crystal; system; method; remark; BE(F 1s) relative to E_vac of the surface prior to adsorption (single-line experimental calibration) [eV]
a-HfO2 with F coverage of 6.7 nm⁻²; "F atom (bonded to Mo; one of 3 alike) of intact adsorbed MoF6, surface coverage 0.84 nm⁻²"; PBEsol ΔSCF on r2SCAN+rVV10 geometries; "its lab check passed, but had no case like this; one small patch, and a learned potential made the glass; the surface is metastable, as it has a lower form; a bond of the surface opens; less sure, as electrons probably drifted into a level that the hole pulls down"; 690.60